Computed values

HfTaC2 in R-3m, No. 166 was studied in LDA, where its lattice constant a equals 3.175 Å and its lattice constant c equals 15.61 Å. The (001) surface plane of rocksalt HfN (18.2 Å slab) was studied in GGA-PBE, where its mean distance to the nearest neighbour equals 2.239 Å, its distance between the film's outermost nuclei equals 16.08 Å and its shortest distance between two atoms equals 2.149 Å. FeCoPtNi in R3m, No. 160 was studied in GGA-PBE, where its volume equals 12.6 Å³ per atom. The (010) surface plane of Ca4PAsI2 in C2/m, No. 12 (8.7 Å slab) was studied in GGA-PBE, where its surface energy equals 0.65 J/m². Within GGA-PBEsol, the (10-10) surface plane of Sc2InN3 in P-3m1, No. 164 (11.1 Å slab) is found to have a mean distance to the nearest neighbour of 2.122 Å, a distance between the film's outermost nuclei of 10.07 Å and a shortest distance between two atoms of 1.991 Å. Within CHGNet 0.3.0 (machine-learned potential), the (110) surface plane of full-Heusler MnNi2Ge (6.2 Å slab) is found to have a surface energy of 0.86 J/m². In experiments on NiSi (Pnma), the work function is 4.82 eV. The (001) surface of B20 NiSi in P213 (6.7 Å film) was studied in vdW-DF-C09, where its work function equals 4.64 eV. Ga3Al3P2N4 in Cm, No. 8 was studied in GGA-PBEsol, where its lattice constant a equals 5.814 Å, its lattice constant b equals 10.17 Å and its lattice constant c equals 5.444 Å. In the lab, MgCl2 (R-3m) shows a band gap of 9.2 eV. Within PBE0@PBE, beta-MgCl2 in P-3m1, No. 164 is found to have a calculated smallest direct gap of 7.684 eV. An atomically thin sheet of CrBr3 was studied in r²SCAN, where its net moment equals 0.75 μB per atom. Within PBE+D3, tin substituting for indium (Sn_In) in InGaAl2O6 in R3, No. 146 (1 in every 4 substituted) (remark: doubtful: it includes the strain energy of another functional's geometry) is found to have a substitution energy of 1.85 eV. Phosphorus substituting for sulfur (P_S) (site 2 of 2) in Mg5S4Se in I-4m2, No. 119 (x_P = 12.5%) was studied in GGA-PBEsol (remark: doubtful), where its net spin moment of the cell equals 1 μB.